Calculated properties

## ScGaO₃ (P6₃/mmc)
DFT (r2SCAN) results
CBM effective mass: 0.30 m₀

## YNi₂Ge₂ (I4/mmm)
PET-OMat-S (machine-learned potential) results
V/N: 16.2 Å³/atom

## Pt₈Al (I4/mmm)
GFN1-xTB (tight binding) results
remark: without LO-TO splitting
highest optical phonon frequency at Γ: 216 cm-1

## ordered Ga₀.₇₅Al₀.₂₅Se₀.₇₅S₀.₂₅ (P3m1), (0001) in-plane biaxial strain of -1.5%
r2SCAN+D3(BJ) results
V/N: 23.2 Å³/atom

## Fe₄CoNi₁₅ (P4/mmm)
SevenNet-l3i5 (machine-learned potential) results
remark: without LO-TO splitting
highest optical phonon frequency at Γ: 281 cm-1

## Cd2Pd6B (Fm-3m)
PET-MAD-S 1.6 (machine-learned potential) results
bulk modulus B0: 145 GPa

## TiSb₃P (Pm)
r2SCAN+SOC results
density of states within about 0.2 eV of the Fermi energy: 0.576 states/eV per atom

## Mg₅Ag₆Ga (Immm)
PET-MAD-S 1.6 (machine-learned potential) results
V/N: 17.6 Å³/atom